Calculated properties

According to r2SCAN+rVV10, for its lowest face, Y3C2 (space group P-3m1) has a specific surface energy of 0.67 J/m² and a workfunction ϕ of 3.67 eV.

At the r2SCAN, for its lowest face level, Ti2NbC3 (space group Pnma, no. 62) shows a specific surface energy of 1.63 J/m² and a workfunction ϕ of 3.91 eV.

At the r2SCAN, for its lowest face level, pyrochlore Y2Ti2O7 (space group Fd-3m) shows a specific surface energy of 1.30 J/m² and an ionisation potential (IP) of the facet of 5.90 eV.

At the r2SCAN+rVV10, for its lowest face level, La2Ag2Sn3 (space group Cmcm, no. 63) shows a specific surface energy of 0.98 J/m² and a workfunction ϕ of 3.86 eV.

At the r2SCAN+rVV10, for its lowest face level, LiBaGe2 (space group Pnma, no. 62) shows a specific surface energy of 0.49 J/m² and a workfunction ϕ of 2.71 eV.

According to r2SCAN, for its lowest face, Zr6AlTe2 (space group P-62m, no. 189) has a specific surface energy of 1.16 J/m² and a workfunction ϕ of 3.60 eV.

According to r2SCAN, for its lowest face, Zr5N6 (space group C2/m, no. 12) has a specific surface energy of 1.30 J/m² and a workfunction ϕ of 2.60 eV.

According to r2SCAN+rVV10, for its lowest face, cadmium tetraphosphide (space group P2_1/c, no. 14) has a specific surface energy of 0.62 J/m² and an ionisation potential (IP) of the facet of 4.10 eV.

At the r2SCAN, for its lowest face level, ZrTa2C3 (space group P-3m1, no. 164) shows a specific surface energy of 1.73 J/m² and a workfunction ϕ of 3.36 eV.

According to r2SCAN, for its lowest face, Sr2RhO4 (space group I41/acd) has a specific surface energy of 0.67 J/m² and a workfunction ϕ of 2.89 eV.

At the r2SCAN, for its lowest face level, Fe2Co2Al7 (space group I4/mmm, no. 139) shows a specific surface energy of 1.58 J/m² and a workfunction ϕ of 2.81 eV.

At the r2SCAN, for its lowest face level, Ca2Co3O8 (space group R-3m, no. 166) shows a specific surface energy of 1.09 J/m².

According to r2SCAN, for its lowest face, Hf2AlN MAX phase (space group P63/mmc) has a specific surface energy of 1.74 J/m² and a workfunction ϕ of 3.75 eV.

At the r2SCAN, for its lowest face level, dizirconium carbide (space group R-3m, no. 166) shows a specific surface energy of 1.61 J/m² and a workfunction ϕ of 4.43 eV.

According to r2SCAN, for its lowest face, Mo2Ga2C (space group P6_3/mmc, no. 194) has a specific surface energy of 1.59 J/m² and a workfunction ϕ of 4.28 eV.

According to r2SCAN, for its lowest face, NaLa2TaO6 (space group P2_1/c, no. 14) has a specific surface energy of 0.97 J/m² and an ionisation potential (IP) of the facet of 4.43 eV.

At the r2SCAN, for its lowest face level, GdPb3 (space group Pm-3m, no. 221) shows a specific surface energy of 0.43 J/m² and a workfunction ϕ of 3.71 eV.

At the r2SCAN, for its lowest face level, Li3OsO4 (space group Cmmm, no. 65) shows a specific surface energy of 0.54 J/m² and an ionisation potential (IP) of the facet of 2.52 eV.

According to r2SCAN+rVV10, for its lowest face, ScTi2Sn (space group Cmcm, no. 63) has a specific surface energy of 1.02 J/m² and a workfunction ϕ of 3.32 eV.

According to r2SCAN, for its lowest face, CsCl-type TiCo has a specific surface energy of 2.30 J/m² and a workfunction ϕ of 4.17 eV.

According to r2SCAN, for its lowest face, HfCd (space group P4/nmm, no. 129) has a specific surface energy of 1.02 J/m² and a workfunction ϕ of 3.55 eV.

According to r2SCAN, for its lowest face, Ti2GeC MAX phase has a specific surface energy of 1.83 J/m² and a workfunction ϕ of 4.05 eV.

At the r2SCAN, for its lowest face level, thortveitite-type indium germanate shows a specific surface energy of 0.97 J/m² and an ionisation potential (IP) of the facet of 7.73 eV.

At the r2SCAN+D3, for its lowest face level, arsenic trisulfide (space group P-1, no. 2) shows a specific surface energy of 0.19 J/m².

At the r2SCAN+rVV10, for its lowest face level, Cd2ZnSe3 (space group Imm2, no. 44) shows a specific surface energy of 0.48 J/m² and an ionisation potential (IP) of the facet of 5.94 eV.

According to r2SCAN, for its lowest face, Sc4HfN4 (space group C2/m) has a specific surface energy of 1.45 J/m² and a workfunction ϕ of 2.47 eV.

At the r2SCAN, for its lowest face level, Ta2VC3 (space group C2/m) shows a specific surface energy of 1.57 J/m² and a workfunction ϕ of 3.78 eV.

At the r2SCAN, for its lowest face level, Ta3B2 (space group P4/mbm, no. 127) shows a specific surface energy of 3.26 J/m² and a workfunction ϕ of 4.45 eV.

At the r2SCAN, for its lowest face level, YHfSn (space group P4/nmm, no. 129) shows a specific surface energy of 0.74 J/m² and a workfunction ϕ of 2.97 eV.

At the r2SCAN, for its lowest face level, Dy3Sc2Se7 (space group C2/m) shows a specific surface energy of 0.51 J/m² and a workfunction ϕ of 4.30 eV.

At the r2SCAN, for its lowest face level, MnCo3B4 (space group Pm) shows a specific surface energy of 2.04 J/m² and a workfunction ϕ of 5.12 eV.

At the r2SCAN+rVV10, for its lowest face level, Ca3PdGe3 (space group C2/m, no. 12) shows a specific surface energy of 0.76 J/m² and a workfunction ϕ of 2.63 eV.